Computed values

At the BEEF-vdW level, Sn2CdAs2 [No. 166] shows an atomic volume of 26.5 Å³/atom.
According to vdW-DF3-opt2, Zr3Ti6CN2 [C2/m] has an electronic DOS in a window of about ±0.4 eV centered on the Fermi energy of 0.740 states/eV per atom.
According to DFT-LDA, wurtzite BeS [P63mc] (+0.75% biaxial strain in the (11-20) plane) has a strain energy of 0.994 meV atom⁻¹ and a direction-averaged in-plane stress σip (positive for tension) of 1.706 GPa.
At the DFT-LDA level, ordered Sn2Se1.5S1.5 [No. 10] (remark: doubtful: it includes the strain energy of another functional's geometry) shows a ΔEf of -0.42 eV/atom.
According to PET-OMAD-S (machine-learned potential), Zn2SnPbTe4 [No. 82] has a ΔEf of -0.18 eV/atom.
According to DFT-LDA, ZrTaN2 [No. 189] has an atomic volume of 11.1 Å³/atom.
At the optB86b-vdW level, NbTa5C2N4 [No. 38] (remark: doubtful: it includes the strain energy of another functional's geometry) shows a ΔEf of -1.03 eV/atom.
At the HSE level, Au2Pd3Ba [No. 191] shows a calculated bandgap energy of 0.00 eV.
According to LAK, Rh2SrB2N [No. 139] has an electronic DOS in a window of about ±0.2 eV centered on the Fermi energy of 0.226 states/eV per atom.
According to r²SCAN, Ra2AuInO4 [P4/mmm] (+0.75% biaxial strain in the (110) plane) has an atomic volume of 19.3 Å³/atom.
According to PBEsol0, AlScBi2O6 [No. 146] has a calculated bandgap energy of 4.74 eV.
At the r²SCAN level, Ca2RbCsAsSb [No. 99] shows a cell length a of 5.276 Å, a cell length c of 8.476 Å, a D_calc of 3.486 g cm⁻³, an avg. NN distance rNN of 3.292 Å, a Cs–neighbour distance averaged over the 14 closest atoms of 4.156 Å and a Rb–neighbour distance averaged over the 14 closest atoms of 4.183 Å.
At the HSE06+D3(BJ) level, NbTiSe4 [No. 10] (remark: without LO-TO splitting) shows a highest phonon wavenumber at q = 0 (without LO–TO splitting) of 342 cm^-1.
According to optB88-vdW, Pb2SnSeTe2 [Imm2] (remark: doubtful: it includes the strain energy of another functional's geometry) has a ΔEf of -0.44 eV/atom.
According to PBEsol+D3, MgO2 [Pa-3] (-4.5% biaxial strain in the (001) plane) has a frequency of the lowest Γ-point optical mode (negative values denote imaginary frequencies) of 189.8 cm^-1.
At the DD-r2SCANH level, Ac2O3 [P-3m1] (at 12 GPa) shows a calculated minimum direct band gap of 6.064 eV.
According to PET-OMat-S (machine-learned potential), Zn3Se2Te [No. 156] has a shear modulus (VRH average) of 24.17 GPa, an isotropic Young's modulus in the Voigt–Reuss–Hill (VRH) scheme of 62.39 GPa, an elastic tensor component C11 of 87.42 GPa, an elastic tensor component C12 of 32.74 GPa, an elastic tensor component C13 of 27.92 GPa and an elastic tensor component C33 of 94.66 GPa.
At the HSE level, ordered BaAs0.25P2.75 [No. 1] shows a D_calc of 3.919 g cm⁻³, an avg. NN distance rNN of 2.459 Å, a cell length a of 6.542 Å, a b-axis length of 7.875 Å, a cell length c of 8.224 Å and a P–neighbour distance averaged over the 2 closest atoms of 2.200 Å.
According to DFT-LDA, ordered Sn0.375Si0.125Ge0.5 [No. 215] has a calculated bandgap energy of 0.00 eV.
According to GGA-PBEsol, PdGeF6 [No. 166] (remark: doubtful) has a conduction-band effective mass of 1.28 m₀.
At the r²SCAN level, Mo2Nb2CN3 [No. 10] shows a ρ(300 K) of 19.0 μΩ·cm.
At the r2SCAN+rVV10 level, NiInSn [Ima2] shows an atomic volume of 18.1 Å³/atom.
At the WC level, SnSe2O6 [No. 14] shows a calculated bandgap energy of 2.85 eV.
According to optB88-vdW, AgAuScY [No. 216] has a calculated bandgap energy of 0.00 eV.